We ran r²SCAN on the (111) surface of CuZr2S4 (space group Fd-3m) and found that its work function is 3.84 eV. We ran r²SCAN on an In₄Pt₂Sc₅(011) slab (space group Pbam) and found that its work function is 3.59 eV. We ran r²SCAN on a Co₂FeTi(111) slab (space group P4/mmm) and found that its work function is 3.80 eV. When a Ga₃RuDy₃(20-1) slab (space group C2/m) is calculated with r²SCAN, the work function is 2.99 eV. We ran optB86b-vdW on the (001) surface of CuBi (space group Pmma) and found that its work function is 4.01 eV. When a GaPdY₂(111) slab (space group P2₁/m) is calculated with r²SCAN, the work function is 3.46 eV. We ran r²SCAN on the (001) surface of Ru4Pt3 (space group I4/mmm) and found that its work function is 5.32 eV. We ran r²SCAN on a CuCaLiSi(010) slab (space group Pmmn) and found that its work function is 1.90 eV. When a Pd₆SiAs(110) slab (space group Pmc2₁) is calculated with r²SCAN, the work function is 4.80 eV. When the (001) surface of WMo2Ni3Pd3 (space group Pbcm) (no spin) is calculated with r²SCAN, the work function is 4.89 eV. When a Pt₂RhNi(101) slab (space group P4/mmm) is calculated with r²SCAN, the work function is 4.95 eV. When an Al₂RuCa(010) slab (space group Cmcm) is calculated with r²SCAN, the work function is 2.26 eV. We ran r²SCAN on a Sc₄CsGeO₂Te₂(001) slab (space group P4/mmm) and found that its work function is 0.90 eV. We ran r²SCAN on an Al₃Co(31-1) slab (space group C2/m) (no spin) and found that its work function is 4.30 eV. We ran r²SCAN on the (20-3) surface of Ta17C9N10 (space group C2/m) and found that its work function is 3.68 eV. When a CuHf(110) slab (space group P4/nmm) is calculated with PBEsol, the work function is 4.28 eV.